r2SCAN+rVV10 gives Cu₂SiTe₃ (#9) a mean atomic volume of 26 Å3/atom. HSE06 with spin-orbit coupling where it matters, averaged at 300 K, over all directions gives Si₂BP (#122) (carriers: holes) an average effective mass of holes with the HSE06 hybrid functional of 0.36 m_0. DFT-r2SCAN gives ZnCu₂SiS₄ (#31) a D_calc of 4.04 g/cm3, a decomposition energy (negative if stable) of -15 meV per atom and a cohesive energy per atom of 3.90 eV per atom. Experiment gives it a density of 3.94 g/cm³ (orthorhombic). DFT-r2SCAN gives Sn₄SiS₆ (#9) a r2SCAN high-frequency relative permittivity of 8.38.